With DFT (r2SCAN), we obtain for Ba2P [Fm-3m] a formation enthalpy of -1.02 eV/atom. Calculations on TaLuN2 [P63/mmc] with DFT (LDA) (remark: doubtful: it includes the strain energy of another functional's geometry) yield a formation enthalpy of -1.91 eV/atom.